Simulation summary

| Formula | Symmetry | Case | Method | Remark | Result |
|---|---|---|---|---|---|
| HfZr₂ | P-62m, no. 189 | Ta-for-Zr substitution (next to 6 Hf and 6 Zr), 1 in 24 | PBEsol | - | density of states N(E) averaged over approximately E_F ± 0.4 eV 1.138 states/eV per atom |
| picotpaulite (Fe₂TlS₃) | - | - | LAK | - | density of states N(E) averaged over approximately E_F ± 0.4 eV 0.599 states/eV per atom |
| Co2Pt3Ni | P-3 | neutral Ni vacancy, 36-atom cell | HSE06 | doubtful: the cells may be in different spin or electronic states, so their differences needn't come from the stated change | density of states N(E) averaged over approximately E_F ± 0.4 eV 0.325 states/eV per atom; degree of spin polarisation around E_F -10.34 %; net μ_spin per cell 36.98 μB; maximum atom-resolved spin moment 2.392 μB |
| SrRhNiGa2 | I-4m2 | - | r2SCAN+SOC | - | density of states N(E) averaged over approximately E_F ± 0.4 eV 0.432 states/eV per atom |